First-principles data

According to r²SCAN, cubic Ti<sub>3</sub>Ga<sub>2</sub>N [P4<sub>1</sub>32] has a principal component of the electric field gradient at the titanium site of 6.30 ×10²¹ V/m², a Ti quadrupolar asymmetry parameter η<sub>Q</sub> of 0.59, a Ti quadrupolar coupling constant C<sub>Q</sub> (absolute value) of 37.6 MHz, a Ti NQR frequency ν<sub>NQR</sub> (highest line) of 7.77 MHz, a principal component of the electric field gradient at the gallium site of -5.89 ×10²¹ V/m² and a Ga quadrupolar asymmetry parameter η<sub>Q</sub> of 0.00.